| Formula | Symmetry | Functional | Formation energy [eV per atom] | expt. |
|---|---|---|---|---|
| GaAcTeO$_6$ | P312 | r²SCAN | -2.26 | - |
| boron disulfide | P2$_1$/c | r²SCAN | -0.46 | - |
| Cu$_2$NaSe$_2$ | P4$_2$/m | r²SCAN | -0.53 | - |
| SnCaF$_5$ | P$\bar{1}$ | r2SCAN+rVV10 | -3.31 | - |
| BePbSiO$_4$ | Cc | GGA-PBEsol | -2.40 | - |
| Cd2Ga5As5I4 | Imm2 | r2SCAN+rVV10 | -0.43 | - |
| GaPN$_2$ | P2$_1$ | HSE | -0.39 | - |
| NiAuCrS3 | P3m1 | r²SCAN | -0.63 | - |
| BaBeAlI7 | P1 | r2SCAN+rVV10 | -1.09 | - |
| InPS$_4$ | I$\bar{4}$ | r²SCAN | -0.49 | - |
| mercuric tungstate | I4$_1$/amd | HSE | -1.43 | HgWO4 (C2/c): formation enthalpy = -937 kJ/mol (298 K) |
| sulvanite-type copper tantalum selenide | P$\bar{4}$3m | r2SCAN+rVV10 | -0.57 | - |
| ZrZnGa2 | P4/mmm | GGA-PBEsol | -0.54 | - |
| ramsdellite-type titanium(IV) oxide | - | r²SCAN | -3.27 | TiO2 (rutile, P42/mnm): formation enthalpy = -944.75 kJ/mol (298 K, internally consistent dataset, optimised value) |
| Li3MnCuAs2 | P63mc | r²SCAN | -0.60 | - |
| SrAl$_2$O$_7$B$_2$ | R32 | r²SCAN | -3.06 | - |
| MgAgKTe$_2$ | I$\bar{4}$m2 | r2SCAN+rVV10 | -0.88 | - |
| Pb2(CO3)I2 | P4/mbm | r2SCAN+rVV10 | -1.23 | - |
| Tl$_2$Te$_3$P$_2$F$_{12}$ | P1 | r2SCAN+rVV10 | -2.27 | - |
| CsScI4 | I-4 | r2SCAN+rVV10 | -1.49 | - |
| K$_5$Sb$_4$ | C2/m | r2SCAN+rVV10 | -0.57 | - |
| Na3AuSe2 | R-3c | r2SCAN+rVV10 | -1.00 | - |
| ThAlSi | P-6m2 | GGA-PBEsol | -0.56 | - |
| BiSrLi | P4/nmm | HSE | -0.96 | - |
| AlSbI$_6$ | C2/m | r2SCAN+D4 | -0.56 | - |
| magnesium wolframate | C2/m | r2SCAN+rVV10 | -2.65 | MgWO4 (P2/c): formation enthalpy = -345.2 kcal/mol (298 K) |
| SnRbF$_3$ | Pmmn | r²SCAN | -2.70 | - |
| Li2SO4·H2O | P1 | GGA-PBEsol | -1.70 | Li2SO4(H2O) (P21): formation enthalpy = -1736 kJ/mol, or -1.799 eV/atom (298.15 K) |
| ZnPd$_3$KS$_2$ | R$\bar{3}$m | GGA-PBE | -0.53 | - |
| Hf3TaAg2 | P4mm | r²SCAN | 0.04 | - |
| SnBrF | Ama2 | r²SCAN | -1.59 | - |
| InSiTe$_3$ | R$\bar{3}$ | rev-vdW-DF2 | -0.19 | - |